| formula | system | theory | Si–N_LG distance (LG: leaving group) [Å] | imaginary frequency magnitude [cm-1] |
|---|---|---|---|---|
| second TS of Si-N bond scission by the OH⁻ ion in aqueous solution (Si(NH$_2$)$_3$-NH$_2$ cluster model of silicon nitride) | 4 further explicit waters, etchant at 1 mol/L, associative path; at this point: H transfer | B3LYP-D4/C-PCM | 1.919 | 981 |